Simulation summary

compound & space group & system & method & mean atomic volume [Å^3/atom] \\
\hline
Cd₄SSe₂Te & P4/mmm & - & DFT (PBEsol) & 22.9 \\
LaCS & C2/m & - & DFT (PBEsol) & 21.2 \\
ZrCuIn2 & P4/mmm & - & r2SCAN meta-GGA & 19.4 \\
LiTiRhGe & F4̄3m & - & WC & 13.5 \\
TiRh₅ & Cmmm & - & optB88-vdW & 14.2 \\
Si₄CGe₃ & Amm2 & - & PET-OMAD-S (machine-learned potential) & 18.3 \\
In4PBi3 & P-43m & - & DFT (PBEsol) & 34.4 \\
Nb₂Ni₃Co & R3̄m & P = 7.5 GPa & r2SCAN-L & 12.4 \\